Simulation summary

Zr-doped Σ3 (111)[1-10] symmetric tilt grain boundary of fcc Cu, one segregated atom for every 0.66 nm² of boundary by DFT-r2SCAN (remark: not checked against measurements) → FS segregation energy with the solute in its most stable site on either fracture surface, substitutional site in bulk Cu as zero (negative = bound) -0.38 eV
Zr at the Cu/TaN coincidence phase boundary, (111) plane of Cu against the N-terminated (0001) plane of WC-type TaN, one impurity atom per 0.66 nm², near-coincidence match of 4:3 surface cells, in-plane rotation 30°, misfit accommodated by straining TaN -0.6% and -0.6% by DFT-r2SCAN (remark: not checked against measurements; an idealized interface, with no sites tried inside the TaN; the two sides sheared, so it depends on the coverage; the fracture surfaces are metastable) → solute segregation energy to the free Cu fracture surface relative to a substitutional site in bulk Cu (negative if bound) -0.38 eV